With rev-vdW-DF2, we obtain for Co(iPr-dad) adsorbed on Co/Si-terminated CoSi(100) (iPr-dad: 1,4-diisopropyl-1,4-diazabutadiene) a shortest bond from adsorbate Co to surface Si of 2.20 Å, a shortest bond from adsorbate Co to surface Co of 2.47 Å, a shortest bond from adsorbate N to surface Co of 1.98 Å, a shortest bond from adsorbate N to surface Si of 1.81 Å, a longest C-C bond length within the adsorbate of 1.53 Å and a Co-N bond length within the adsorbate of 2.06 Å.
Calculations on CoCp adsorbed on Si-terminated CoSi2(111) precovered with 2.0 Co(Cp) per nm² (1.49 nm² cell) with rev-vdW-DF2 yield a shortest bond from adsorbate Co to surface Si of 2.50 Å, a shortest bond from adsorbate Co to surface Co of 2.73 Å, a Co-C bond length within the adsorbate of 2.09 Å and a C-C bond length within the adsorbate of 1.43 Å.